[r2SCAN] LaPd9In2 (P4/mmm): unit-cell parameter a = 4.107 Å, c-axis length = 12.00 Å
[r2SCAN] ordered LaIn0.2Al0.8 (P4/mmm): unit-cell parameter a = 3.830 Å, c-axis length = 19.32 Å